IrMn3Ag2 in Pm
functional: PBEsol
density of states within about 0.2 eV of the Fermi energy: 0.718 states/eV per atom
spin polarization near the Fermi level: -8.52 %
largest atomic spin magnetic moment: 3.652 Bohr magnetons

Al₂SSe₂ in Cc, #9, ε_[001] = +1%, uniaxial
functional: TASK
calculated lowest direct bandgap: 4.511 eV